Computed values

crystal & symmetry & case & method & remark & result \\
\hline
IrCuAl2 & Cmme & Ga substituting for Al (14-fold site), 1 in 24 & r2SCAN+SOC & - & density of states within about 0.4 eV of the Fermi level 0.090 states/eV per atom \\
Sn$_{3}$Zn$_{6}$Ba$_{2}$ & #157 & neutral V$_{Zn}$ (7-fold site), 33-atom cell & HSE12 & doubtful: the average over energy may be far from the value at the Fermi level itself, and can even change the other way & density of states within about 0.4 eV of the Fermi level 0.227 states/eV per atom \\
Si$_{2}$CGe & #25 & - & DFT (PBEsol) & - & density of states within about 0.4 eV of the Fermi level 0.171 states/eV per atom \\
Al$_{2}$Ru$_{2}$LaB & #123 & - & r2SCAN meta-GGA & - & density of states within about 0.4 eV of the Fermi level 0.371 states/eV per atom \\
Al$_{6}$IrSi$_{2}$ & #157 & neutral Ir$_{Al}$ (4-fold site), 27-atom cell & LAK & - & density of states within about 0.4 eV of the Fermi level 0.280 states/eV per atom \\
ZnInSn & F-43m & - & DFT (PBEsol) & - & density of states within about 0.4 eV of the Fermi level 0.436 states/eV per atom \\
AlCrTi$_{4}$N$_{2}$ & #187 & neutral Cr$_{Al}$, 32-atom cell & DFT-LDA & doubtful: the run may have ended in a false, metastable or unconverged electronic or spin state & density of states within about 0.4 eV of the Fermi level 0.984 states/eV per atom; net spin moment of the cell 0.000 μB; largest spin moment on one atom 0.000 μB \\
YB6 & Pm-3m & - & optB86b-vdW & - & density of states within about 0.4 eV of the Fermi level 0.123 states/eV per atom \\